Calculated properties

PBEsol gives BaAgO2 (P4/mmm, no. 123) a volume of 16.3 Å³/atom.